Calculated properties

extra Mg atom in densified amorphous SiO2, charge state 0, averaged over the lowest-energy site in each cell by r2SCAN+rVV10 on r2SCAN geometries (remark: not checked against measurements; the glass is a bond-switching model) → solution energy referenced to bulk Mg 0.27 eV, solution energy relative to a free Mg atom -1.55 eV
reaction of [GeF3(OH)(H2O)2] with HF in water to give [GeF4(H2O)2] and H2O by ωB97M-V/SMD//B3LYP-D4 with 12 explicit outer waters plus a DLPNO-CCSD(T) correction found without them (remark: not checked against measurements, and ωB97M-V/SMD's mean absolute error on binding constants is 1.8 log units) → log K at 25 °C 5.5